First-principles data

F-modified (100) Si (2×1 reconstruction, starting termination of one Cl per dimer atom, 6.8 F-for-Cl substitutions per nm²), recoil ejection of F from the surface, single trajectory, topmost F bonded to 1 surface Si atom and given 6.915 eV of kinetic energy along the outward normal, 1.18 nm² supercell, T = 0 K / r2SCAN molecular dynamics / strongest attractive force pulling the fluorine atom back towards the surface: 4.15 eV/Å / upward displacement of the F atom at maximum force: 0.45 Å / polar angle of the outgoing velocity as the F comes free: 20 deg / kinetic energy of F parallel to the surface at the moment of escape: 0.08 eV / E$_{kin}$ of the slab at the instant the ejected F clears the surface: 0.34 eV / Δr$_{max}$ of the slab atoms as the ejected F comes clear: 0.49 Å
fluorinated monoclinic HfO2(001), with 7.6 bridging F per nm², recoil ejection of F from the surface, 8.735 eV F recoil perpendicular to and away from the surface, outermost site, 2 F–Hf surface bonds, cell area 1.06 nm², 0 K, one run / r2SCAN molecular dynamics (remark: the fragment may still share charge with the slab where its flight was stopped) / strongest attractive force pulling the fluorine atom back towards the surface: 3.36 eV/Å / upward displacement of the F atom at maximum force: 0.89 Å / polar angle of the outgoing velocity as the F comes free: 8 deg / kinetic energy of F parallel to the surface at the moment of escape: 0.04 eV / E$_{kin}$ of the slab at the instant the ejected F clears the surface: 0.32 eV / Δr$_{max}$ of the slab atoms as the ejected F comes clear: 0.33 Å
fluorinated α-Al2O3(0001), with 5.1 terminal F and 5.1 bridging F per nm², recoil ejection of F from the surface, single trajectory, topmost F bonded to 1 surface Al atom and given 8.106 eV of kinetic energy along the outward normal, 1.37 nm² supercell, T = 0 K / r2SCAN molecular dynamics / strongest attractive force pulling the fluorine atom back towards the surface: 4.88 eV/Å / upward displacement of the F atom at maximum force: 0.45 Å / polar angle of the outgoing velocity as the F comes free: 11 deg / kinetic energy of F parallel to the surface at the moment of escape: 0.02 eV / E$_{kin}$ of the slab at the instant the ejected F clears the surface: 0.44 eV / Δr$_{max}$ of the slab atoms as the ejected F comes clear: 0.34 Å
initially bare W(110), then modified (added F: 3.5 per nm²), recoil ejection of F from the surface, kick along the outward normal to the F atom, which has 2 F-W bonds to the surface and is outermost, 0.85 nm² cell at 0 K, one trajectory after a recoil of 5.498 eV / r2SCAN molecular dynamics / strongest attractive force pulling the fluorine atom back towards the surface: 2.93 eV/Å / upward displacement of the F atom at maximum force: 0.62 Å / polar angle of the outgoing velocity as the F comes free: 5 deg / kinetic energy of F parallel to the surface at the moment of escape: 0.01 eV / E$_{kin}$ of the slab at the instant the ejected F clears the surface: 0.13 eV / Δr$_{max}$ of the slab atoms as the ejected F comes clear: 0.09 Å